compound  symmetry  system  functional  result
Sr₂RhAl  R3m  -  r²SCAN  elastic constant C13 10.10 GPa; elastic constant C33 35.61 GPa; elastic constant C44 4.41 GPa; Poisson's ratio (Hill average) 0.355; longitudinal speed of sound in a polycrystal 3.226 km/s; transverse speed of sound in a polycrystal 1.527 km/s
MoFe₂Pt₃  P4/mmm  (001) biaxial strain, ε = -0.8%  MACE-MPA-0 (machine-learned potential)  energy relative to the unstrained cell 2.340 meV/atom; mean in-plane stress, positive in tension -3.295 GPa
Rb₂K₂Cd₂SnSi  Amm2  -  SCAN0  calculated band gap 1.13 eV
Pb3SnSe4  C2/m  -  vdW-DF-cx  formation energy -0.60 eV/atom